HSE06 predicts that Ti replacing In (site 1 of 3) in Sc₅In₃N₈ (R3m) (1 out of 9) has a computed electronic gap between occupied and empty levels of 0.000 eV. vdW-DF3-opt1 predicts that Ag replacing Ru in Ta₃Ru (Fm3̄m) (1 out of 8) has a D(E) averaged from about 0.4 eV below to about 0.4 eV above E_F of 0.663 states/eV per atom.